HfRhZn2 (space group Pmmn)
functional: r²SCAN
shear modulus G: 56.8 GPa
E-modulus: 151 GPa
Poisson's ratio (μ): 0.33
theoretical density: 11.1 g/cm³
B: 147 GPa
elastic anisotropy index Aᵁ: 0.25